First-principles data

When the tin silicide SnSi$_{2}$ (No. 139) is calculated with GFN1-xTB (tight binding), the volume is 17 Å³ per atom.
When C$_{12}$H$_{24}$N$_{2}$S$_{2}$ (No. 2) (4.5 GPa) is calculated with DFT (LDA), the hole mass (harmonic mean over directions) is 4.989 m_e.
When tetragonal Si$_{2}$Y is calculated with rMS-RPBEl, the density of states within about 0.4 eV of the Fermi level is 0.414 states/eV per atom.
We ran DFT-r2SCAN on Al$_{2}$As$_{2}$Ga$_{3}$N$_{3}$ (No. 5) (+1.5% (001) biaxial strain) and found that its mean electron mass is 0.14 electron masses.
We ran DFT (LDA) on the cadmium mercury zinc sulfide CdHgZn$_{2}$S$_{4}$ (No. 1) (remark: doubtful: it includes the strain energy of another functional's geometry) and found that its energy of formation is -0.7 eV per atom.
We ran r2SCAN+SOC on AsNpTe (No. 129) (under uniaxial strain of +2% in the [001] direction) and found that its density of states within about 0.2 eV of the Fermi level is 0.941 states/eV per atom, its largest spin moment on one atom is 3.467 μB and its largest orbital moment on one atom, in size is 2.073 μB.
When Li3PSe4 (Pmn21) (-0.8% biaxial strain in the (010) plane) is calculated with r2SCAN+D3(BJ), the hole mass (harmonic mean over directions) is 1.219 m_e.
We ran PBEsol+SOC on the cesium iridium sulfide Cs$_{4}$IrS$_{4}$ (No. 12) (remark: not the ground state) and found that its net moment is 0.3 μB per atom.
When Pd$_{2}$In$_{3}$ intermetallic (No. 164) is calculated with DFT-r2SCAN, the lattice constant a is 4.560 Å, the lattice constant c is 5.569 Å, the density is 9.227 g/cm³, the mean distance to the nearest neighbour is 2.759 Å, the shortest distance from Pd to its first shell of neighbours is 2.758 Å and the longest distance from Pd to its first shell of neighbours is 3.116 Å. As measured, it has a = 4.52, c = 5.49 Å (D5_13).
We ran DFT-r2SCAN on Ca$_{6}$N$_{6}$OW$_{2}$ (No. 148) (9 GPa) and found that its change in volume is -8.911 %.
We ran r2SCAN+SOC on VTe2 (P63mc) (+2.25% biaxial strain in the (0001) plane) and found that its density of states within about 0.2 eV of the Fermi level is 0.702 states/eV per atom, its largest spin moment on one atom is 1.601 μB and its largest orbital moment on one atom, in size is 0.061 μB.
We ran r2SCAN+rVV10 on FeGe6Se3Te4 (R3m) and found that its energy of formation is 0.0 eV per atom.
When Ag7Cu (P4/mmm) (-2% biaxial strain in the (110) plane) is calculated with mBEEF, the calculated band gap is 0.0 eV.
When the cesium scandium bromide Cs$_{2}$ScBr$_{5}$ (No. 123) (at the lattice parameters of Cs$_{2}$ScCl$_{5}$) is calculated with rSCAN, the calculated smallest direct gap is 3.099 eV.
We ran DFT-PBEsol on the lithium indium germanide LiInGe (No. 216) (at the lattice parameters of LiInSn) and found that its Poisson's ratio (Hill average) is 0.062, its longitudinal speed of sound in a polycrystal is 3.442 km/s, its transverse speed of sound in a polycrystal is 2.352 km/s and its elastic Debye temperature is 261.9 K.
We ran DFT (LDA) on full-Heusler Co$_{2}$GaMn and found that its volume is 11 Å³ per atom.
When NbB4 (Immm) is calculated with DFT-r2SCAN, the density of states within about 0.2 eV of the Fermi level is 0.291 states/eV per atom.
We ran BEEF-vdW on the zinc vanadium selenide ZnV$_{2}$Se$_{4}$ (No. 12) and found that its density of states within about 0.2 eV of the Fermi level is 0.518 states/eV per atom.
We ran DSH on Fr3CuAg2Bi2 (C2/m) (on the lattice of Fr3CuAg2Sb2) and found that its calculated band gap is 1.5 eV.
When V2Mn3CoPb2 (R3m) is calculated with SG4, the volume is 14 Å³ per atom.
We ran DFT-r2SCAN on Ti$_{4}$Nb$_{5}$ intermetallic (No. 164) and found that its density is 6.916 g/cm³, its mean distance to the nearest neighbour is 2.782 Å, its lattice constant a is 4.629 Å, its lattice constant c is 8.488 Å and its mean distance from the Ti site to its 8 nearest neighbours is 2.845 Å.
We ran SevenNet-l3i5 (machine-learned potential) on F$_{2}$OSb$_{2}$Sr$_{2}$Ti$_{2}$ (No. 139) and found that its volume is 20 Å³ per atom.
When Br$_{2}$HfSe (No. 160) is calculated with GLLB-SC, the hole mass (harmonic mean over directions) is 2.884 m_e.
When the tantalum cobalt selenide TaCoSe$_{5}$ (No. 63) (under uniaxial strain of +2.25% in the [100] direction) is calculated with HISS, the density of states within about 0.4 eV of the Fermi level is 0.324 states/eV per atom.